{"compound": "hydroxyl-covered monoclinic HfO2(-111) with OH densities of 2.3 nm⁻² (terminal) and 2.3 nm⁻² (bridging)", "system": "Cl atom (bonded to Hf of the surface; accepting an H bond from O) of reacted SiMe2Cl2 (split into C2H6ClSi (on Hf and O) and Cl (on Hf)), coverage = 0.76/nm2", "method": "HSE06 ΔSCF on r²SCAN+rVV10 geometries", "remark": "not checked against measurements; other products may be lower", "core-level Cl 2p3/2 binding-energy shift (relative to Cl bonded to Si in gaseous SiMe2Cl2) [eV]": -2.91}